According to r2SCAN, UTa4C5 (I4/m) has a volume of 11.9 Å³ per atom.
According to r2SCAN, ZrNi3Au2 (R3m) has a calculated band gap of 0.00 eV.